Calculated properties

Crystal & Case & Method & Remark & Result \\
\hline
monoclinic Ga$_2$O$_3$ & Be replacing Ga, tetrahedral Ga site, charge +1, no free-carrier scattering, 1e20 defects/cm³ & HSE06 (partly with r2SCAN force constants) + T-matrix and Boltzmann transport & the same calculation in r2SCAN missed its lab check on dopants that give free carriers; the defect's scattering is probably a little low & mean phonon-defect scattering rate (1.5 THz) 7.3 ns⁻¹; mean phonon-defect scattering rate (2 THz) 37 ns⁻¹; mean phonon-defect scattering rate (3 THz) 96 ns⁻¹; mean phonon-defect scattering rate (4 THz) 95 ns⁻¹; mean phonon-defect scattering rate (6 THz) 110 ns⁻¹ \\
wurtzite GaN & Bi replacing Ga, charge +2, no free-carrier scattering, 1e20 defects/cm³ & PBEsol (partly with r2SCAN force constants) + T-matrix and Boltzmann transport & the same calculation in r2SCAN missed its lab check on dopants that give free carriers; the defect's scattering is probably a little low; from a small supercell, whose images affect the defect strongly & mean phonon-defect scattering rate (1 THz) 0.29 ns⁻¹; mean phonon-defect scattering rate (1.5 THz) 2.1 ns⁻¹; mean phonon-defect scattering rate (2 THz) 13 ns⁻¹; mean phonon-defect scattering rate (3 THz) 210 ns⁻¹; mean phonon-defect scattering rate (4 THz) 56 ns⁻¹; mean phonon-defect scattering rate (6 THz) 49 ns⁻¹ \\
beta-SiC & Br replacing C, charge +1, no free-carrier scattering, 1e20 defects/cm³ & r2SCAN + T-matrix and Boltzmann transport & this method missed its lab check on dopants that give free carriers; the defect's scattering is probably a little low & mean phonon-defect scattering rate (2 THz) 0.77 ns⁻¹; mean phonon-defect scattering rate (3 THz) 9.4 ns⁻¹; mean phonon-defect scattering rate (4 THz) 350 ns⁻¹; mean phonon-defect scattering rate (6 THz) 89 ns⁻¹; mean phonon-defect scattering rate (8 THz) 130 ns⁻¹; mean phonon-defect scattering rate (12 THz) 100 ns⁻¹ \\
wurtzite ZnO & Na interstitial, charge +1, no free-carrier scattering, 1e20 defects/cm³ & r2SCAN + T-matrix and Boltzmann transport & this method missed its lab check on dopants that give free carriers; the defect's scattering is probably a little low & mean phonon-defect scattering rate (1.5 THz) 3.0 ns⁻¹; mean phonon-defect scattering rate (2 THz) 12 ns⁻¹; mean phonon-defect scattering rate (3 THz) 61 ns⁻¹; mean phonon-defect scattering rate (4 THz) 84 ns⁻¹ \\